DFT results

CaNdAlO₄(010) (space group #63); the study of adsorption in HSE06 (starting from r2SCAN's structures); adsorption energy of O by HSE06 2.50 eV; adsorption energy of H2O by HSE06 -0.90 eV; adsorption energy of O less that of H2O by HSE06 3.40 eV